DFT results

## H2O2 adsorbed on Ir(111) precovered with 1.9 (EtCp) per nm², 1.61 nm² cell
RPBE//rev-vdW-DF2 results
remark: the same calculation in rev-vdW-DF2 missed its lab check on clean surfaces
binding energy to the surface (negative if bound): 0.17 eV

## adsorbed Ti(N(CH3)2)2Cl2 fragment on Si/Ti-terminated Ti5Si3(0001)
r2SCAN+rVV10//rev-vdW-DF2 results
remark: the same calculation in rev-vdW-DF2 missed its lab check; run without spin, with rev-vdW-DF2's change with spin added
binding energy to the surface (negative if bound): -3.68 eV
energy of formation from Ti(s), CH4(g), NH3(g), HCl(g) and H2(g): -3.36 eV

## Cl adatom on H-precovered, Si-terminated NiSi2(111) (7.8 H/nm²), 1.15 nm² surface supercell
RPBE//rev-vdW-DF2 results
remark: the same calculation in rev-vdW-DF2 missed its lab check on clean surfaces
binding energy to the surface (negative if bound): -2.70 eV
change in adsorption energy relative to the clean surface (positive = weaker binding): 0.51 eV

## CH3CH(CH3)NCH2 adsorbed on Al-terminated NiAl(100)
r2SCAN+rVV10//rev-vdW-DF2 results
remark: the same calculation in rev-vdW-DF2 missed its lab check
binding energy to the surface (negative if bound): -2.96 eV
ΔEf (vs. CH4(g), NH3(g), H2(g)): 1.75 eV